DFT results

Q: What does ωB97X-D3(BJ) give for the formation of PtH(CH3O)Cl2(CO)2 from PtCl2(CO)2 and CH3OH by gas-phase oxidative addition?
A: The entropy change from separated reactants to the transition state on the singlet potential energy surface at 298 K and 1 bar is -159.3 J/(mol K) and the vibrational zero-point component of Δ‡H on the singlet PES referenced to the separated reactants is -7.1 kJ/mol.